First-principles data

According to optB88-vdW, half-Heusler YNiBi (+2% (001) biaxial strain) has an atomic volume of 23 Å³ per atom. At the HSE06+D3(BJ) level, HfVZr$_3$S$_{10}$ (space group P3m1) shows a net spin moment of 0.1 μB per atom. At the DFT-PBEsol level, Ag3SbTe4 (space group C2/m) shows a DOS within ~0.2 eV of E$_F$ of 0.402 states/eV per atom. At the DFT-PBEsol level, Al$_2$CoSn (space group P6$_3$/mmc) shows an atomic volume of 16 Å³ per atom. According to DFT (LDA), TaSn$_3$S$_8$ (space group P$\bar{3}$m1) (remark: doubtful: it includes the strain energy of another functional's geometry) has a ΔH$_f$ of -0.7 eV atom⁻¹. According to DFT-PBEsol, Ti5WRu4 (space group P4/mmm) (at 8 GPa) has an atomic volume of 14 Å³ per atom. At the DFT (r2SCAN) level, In3Ga4AlAs8 (space group Pm) shows a ΔH$_f$ of -0.4 eV atom⁻¹. At the DFT-PBEsol level, Ge3NbO8 (space group Cmmm) (on the lattice of Hf3NbO8) shows a DOS within ~0.4 eV of E$_F$ of 0.162 states/eV per atom. At the DFT (r2SCAN) level, Mg$_3$NiAu$_2$ (space group P4/mmm) shows a ΔH$_f$ of -0.4 eV atom⁻¹. At the PET-OMAD-S (machine-learned potential) level, Mg$_2$Sc$_2$Pd$_3$Pt$_9$ (space group Fmm2) shows a ΔH$_f$ of -0.8 eV atom⁻¹. According to DFT-PBEsol, Cr3Ge (space group Fm-3m) (remark: doubtful) has a net spin moment of 0.4 μB per atom. According to MACE-MPA-0 (machine-learned potential), KTlInTiCl$_6$ (space group R3) (+1% (11$\bar{2}$0) biaxial strain) has a strain energy E$_s$ of 0.410 meV/atom and a ⟨σ$_∥$⟩ (tension positive) of 0.208 GPa. According to r2SCAN-L, Ti$_3$MoAl$_2$ (space group P4/mmm) has a DOS within ~0.2 eV of E$_F$ of 0.663 states/eV per atom. According to rev-vdW-DF2, Fe$_2$S$_2$ClI (space group Pmm2) has a crystal density of 4.682 g cm⁻³, a ⟨d$_{NN}$⟩ of 2.320 Å, a lattice constant a of 3.418 Å, a unit-cell edge length b of 4.392 Å, a length of lattice vector c of 7.989 Å and a mean Fe-site bond distance (CN = 6) of 2.324 Å. At the MACE-MPA-0 (machine-learned potential) level, GaSc$_2$InN$_4$ (space group P2/m) shows an atomic volume of 11 Å³ per atom. At the DFT-PBEsol level, ZnGd$_3$O (space group R$\bar{3}$m) shows a net spin moment of 0.0 μB per atom.